CsRbCaBr$_4$ (space group I4mm) by r2SCAN+rVV10 -> m$_e$* in the ab plane 0.39 m₀, electron effective mass along c 0.41 m₀
SrYBi$_2$ (space group R$\bar{3}$m) by r2SCAN+rVV10 -> abs. cross section per particle volume (small sphere in water, 400–700 nm) 20 μm²/μm³, abs. cross section per particle volume (small sphere in water, 700–1350 nm) 11 μm²/μm³
bobjonesite (VO(SO$_4$)·3H$_2$O) by r2SCAN+U+rVV10 shifted to the HSE06 gap -> threshold energy for direct absorption of 1 per micrometer 4.68 eV, calculated onset–gap separation (E$_{onset}$ − E$_{gap}$) 0.15 eV, threshold energy for direct absorption of 10 per micrometer 6.85 eV, α at 589 nm (direct transitions only) 0.00 per μm, photovoltaic efficiency limit of a 0.5 μm film from direct optical transitions 0.0 %
Sr$_2$Ir$_2$Si (space group C2/c) by DFT-r2SCAN -> mean imaginary dielectric constant ε₂ due to interband transitions at wavelengths of 800 to 2500 nm 22
Ti$_6$TaIn$_5$ (space group Cmmm) by DFT-r2SCAN -> N_3d(E$_F$) of Ti in states/(eV·Ti atom) 0.75, N_5d(E$_F$) of Ta in states/(eV·Ta atom) 0.64, N_5s(E$_F$) of In in states/(eV·In atom) 0.011, N_5p(E$_F$) of In in states/(eV·In atom) 0.15
CaZrO$_3$ (space group I4/mcm) by DFT-r2SCAN -> per-atom electron population of the occupied Zr(4d) states 1.8, VBM-referenced center of mass of the occupied Zr 4d partial DOS -2.89 eV, per-atom electron population of the occupied O(2p) states 5.1, VBM-referenced center of mass of the occupied O 2p partial DOS -1.76 eV
Hf$_2$Zr$_2$Ni$_2$In$_5$ (space group P2/m) by DFT-r2SCAN -> average Bader volume of Hf 15.6 Å³, average Bader volume of Zr 16.2 Å³, average Bader volume of Ni 16.7 Å³, average Bader volume of In 24.9 Å³
NaTl3Mn2Br9 (space group P-3m1) by r2SCAN+U+rVV10 -> size of the Mn NMR quadrupolar coupling C$_Q$ 2.71 MHz, highest nuclear quadrupole resonance frequency of manganese 0.813 MHz
Ba2CaB18 (space group P4/mmm) by DFT-r2SCAN -> size of the Ca NMR quadrupolar coupling C$_Q$ 0.065 MHz, highest nuclear quadrupole resonance frequency of calcium 0.014 MHz
C$_6$H$_{10}$N$_2$O$_2$ (space group P$\bar{1}$) by r2SCAN+rVV10 shifted to the HSE06 gap -> threshold energy for direct absorption of 1 per micrometer 6.09 eV, calculated onset–gap separation (E$_{onset}$ − E$_{gap}$) 0.15 eV, threshold energy for direct absorption of 10 per micrometer 6.30 eV, α at 589 nm (direct transitions only) 0.00 per μm, photovoltaic efficiency limit of a 0.5 μm film from direct optical transitions 0.0 %
Cs$_5$RbF$_6$ (space group C2/m) by DFT-r2SCAN -> hole effective mass at 4° from [10$\bar{1}$] 1.9 m₀, effective mass of holes in the b direction 3.4 m₀, hole effective mass at 4° from [101] 3.5 m₀
CaSO$_4$ (space group I4$_1$/amd) by DFT-r2SCAN -> compression modulus 81 GPa; vs experiment: CaSO4 (anhydrite, Cmcm): bulk modulus = 56.1 GPa (isotropic polycrystal average)
Ru$_3$Al$_2$Si$_3$ (space group P$\bar{1}$) by DFT-r2SCAN -> compression modulus 198 GPa
Pt$_5$In (space group Cmmm) by DFT-r2SCAN -> DOS at E$_F$ 0.97 per eV per atom
Li4V(BO3)2 (space group Pnnm) by r2SCAN+U -> hole effective mass along a 39 m₀
AuGaSn (space group P4/nmm) by DFT-r2SCAN -> calculated E$_{gap}$ with SO coupling 0.00 eV